Compound, System, Method, Remark, Arrhenius activation energy of molecular desorption (250 °C) [eV], Log10 of the rate constant of molecular desorption in s⁻¹ (150 °C), Log10 of the rate constant of molecular desorption in s⁻¹ (250 °C), Log10 of the rate constant of molecular desorption in s⁻¹ (350 °C), Log10 of the rate constant of molecular desorption in s⁻¹ (450 °C)
non-crystalline SiO2 with 4.1 surface OH groups per square nanometer, "bis(acetylacetonato)dicarbonylruthenium adsorbed, cell footprint 1.45 nm²", transition-state theory on HSE06-D3(BJ)//r²SCAN+rVV10, not checked against measurements; one patch of a glass that a learned potential made; the slab has a lower form, 1.29, 5.1, 8.1, 10.0, 11.5